Calculated properties

Formula; Symmetry; Case; Theory; Remark; ¹⁷⁷Hf isotropic hyperfine parameter a_iso [MHz]; ¹⁷⁷Hf anisotropic hyperfine parameter b (A∥ = a + 2b) [MHz]
o-HfO2; Pca2_1, orthorhombic; carbon–vacancy complex (C_O–V_O), charge +1, spin 1/2, on the O site with 4 Hf at a mean 2.18 Å and the O site with 4 Hf at a mean 2.18 Å, about C1 symmetry, nucleus: Hf with 6 O at 1.99 to 2.84 Å and 1 C at 2.15 Å, 2.15 Å from the atom with the most spin; r2SCAN on HSE06 geometries; "this charge is never the stable one; the electron may be partly the host's own; the isotropic part lacks core polarization"; -20.1; -0.62